Formula, Symmetry, System, Method, Remark, Result
Ag₄CdSi₂S₇(100) surface, "Cc, #9", -, DFT (r2SCAN), -, specific surface energy 0.37 J m-2
BaZrTe3, Pnma, neutral Zr vacancy, r²SCAN+rVV10, -, change in total supercell magnetisation on introducing a vacancy 0.00 μB
AcN(101̄0) surface, "P6₃mc, #186", -, r²SCAN+rVV10, -, specific surface energy 0.91 J m-2
LaNi5Zn7, Imm2, -, DFT (r2SCAN), -, magnetization M 0.00 μ_B/atom
GdBiBr6, C2, (001) surface, r²SCAN+rVV10, -, specific surface energy 0.09 J m-2
Tl₃BO₃, "P6₃/m, #176", -, DD-RSH-CAM with spin-orbit coupling, -, "calculated bandgap difference (lowest direct − fundamental, DD-RSH-CAM) 0.17 eV"
NdSbSe(111) surface, "Pnma, #62", -, DFT (r2SCAN), -, specific surface energy 0.66 J m-2
Zr₂Cd₃(001) surface, "I4/mmm, #139", slab: large, DFT (r2SCAN), -, r²SCAN adsorption energy of H 0.13 eV; OH adsorption energy (r2SCAN) -0.142 eV; E_ads(H) − E_ads(OH) (r²SCAN) 0.27 eV
Pd₃Ge(211) surface, "I4/mcm, #140", -, RPBE, -, specific surface energy 1.06 J m-2
Ca₁₀AlTi₈NbSi₁₀O₅₀, "P1̄, #2", -, "r²SCAN+U, scaled to measurement", -, r²SCAN+U emission energy Eem of Mn²⁺ 1.95 eV
Sr2CuVO3S, P4/nmm, -, DFT (r2SCAN), the magnetic order is undecided, magnetization M 0.00 μ_B/atom
YSbO₄, "P1̄, #2", -, DFT (r2SCAN), -, B0 160 GPa
Heusler Pd₂HfAl(110) surface, -, -, DFT (r2SCAN), -, "molecular CH₄ adsorption energy (DFT, r2SCAN) -0.35 eV"
TlAuBr₄(101̄) surface, "C2/c, #15", -, r²SCAN+rVV10, -, specific surface energy 0.19 J m-2
Y5HfN4, C2/m, -, DFT (r2SCAN), -, elongation of the crystal's equilibrium form 1.03; equilibrium crystal shape (ECS) flatness 1.177; proportion of the equilibrium particle surface occupied by the dominant facet type 51 %; Wulff-averaged surface energy 0.95 J m-2; 5 nm particle formation energy -1.340 eV/atom; Wulff shape sphericity Ψ 0.84
WPd₇₂Si₂₃, "P1, #1", -, DFT (r2SCAN), -, calculated band-gap energy 0.00 eV